Simulation summary

Compound	System	Method	Remark	Result
cubic AlAs	arsenic–aluminum divacancy, in its lowest form at each charge	DFT-HSE06	not checked against measurements	defect level E(0/-2) − E_v, hydrostatic strain with ΔV/V₀ = -1.5% 1.089 eV; defect level E(0/-2) − E_v, hydrostatic strain with ΔV/V₀ = +1.5% 1.282 eV; defect level (0/-2) above E_v with +2% biaxial strain in the (001) plane, in the energetically preferred orientation 1.190 eV; (0/-2) charge transition level above the VBM at +1% strain under uniaxial stress along [110], most favorable defect orientation 1.191 eV
Ti(CH3)Cl2* dissociation to TiCl2* + CH3* on Si-terminated TiSi2 (C54) (111)	-	optB88-vdW//rev-vdW-DF2	the same calculation in rev-vdW-DF2 missed its lab check; a pose that displaces a surface atom is lower; the top lies below the separated reactants or products	forward activation barrier from the adsorbed reactant -0.06 eV
c-Si	interstitial Re, charge -1, spin 1, about Td symmetry, nucleus: Si with 4 Si at 2.35 to 2.38 Å and 1 Re at 2.71 Å, 2.71 Å from the atom with the most spin, mean of 6 alike	r2SCAN on HSE06 geometries	sensitive to the k-mesh; rough, as it's sensitive to the k-mesh; the isotropic part lacks core polarization	²⁹Si isotropic hf coupling (A_xx + A_yy + A_zz)/3 12.2 MHz; axial spin-dipolar term b of the ²⁹Si A-tensor (A∥ = a_iso + 2b) -0.52 MHz
gas-phase reaction GeH3(OEt) → GeH2(OEt) + H	-	PBE0-D3(BJ)	-	bond-breaking enthalpy at 298 K 332.5 kJ mol⁻¹; ΔS_rxn at 298 K and 1 bar 122 J/(mol K)
gas-phase reaction SnCl4 + H2S → SnCl3(SH) + HCl	-	transition-state theory on ωB97M-V//PBE0-D3(BJ)	not checked against measurements; the barrier from the reactants' complex may be much higher	log10 of the pseudo-first-order rate constant in s⁻¹ at 100 Pa of co-reactant and 200 °C -5.8; log10 of the pseudo-first-order rate constant in s⁻¹ at 100 Pa of co-reactant and 300 °C -4.2; log10 of the pseudo-first-order rate constant in s⁻¹ at 100 Pa of co-reactant and 400 °C -3.1
Σ11 (554)/(-1-18)[1-10] asymmetric tilt grain boundary in bcc W	-	DFT-r2SCAN	-	radius of the largest sphere that contains no nucleus 2.21 Å
alpha-Al2O3	pair made of interstitial H and an O vacancy, charge 0, spin 1/2, about C1 symmetry, nucleus: Al with 1 H at 1.65 Å and 5 O at 1.85 to 2.00 Å, 3.43 Å from the atom with the most spin	DD-PBE0 on HSE06 geometries	this charge is never the stable one; the isotropic part lacks core polarization	a_iso(²⁷Al) 241 MHz; ²⁷Al dipolar hyperfine coupling b (A_∥ = a_iso + 2b) 11.5 MHz
InGaZnO4 (amorphous, low density, 5.53 g/cm³)	O atom (of a hydroxyl; neighbours Ga at 1.95 Å (which has 4 O), Ga at 2.17 Å (5 O), Zn at 2.20 Å (5 O); H at 0.976 Å; 0.98 Å from the defect) at interstitial H (charge +1; as a hydroxyl; nearest metals Ga at 2.4 Å, Ga at 2.6 Å, Zn at 2.6 Å, Zn at 2.9 Å and Ga at 3.0 Å)	LAK with a full core hole on r2SCAN geometries	such values missed their lab check; a learned potential made the glass	defect-induced shift of the same atom's O K-edge onset 1.42 eV; O K-edge NEXAFS centroid shift referenced to the same atom without the defect 0.62 eV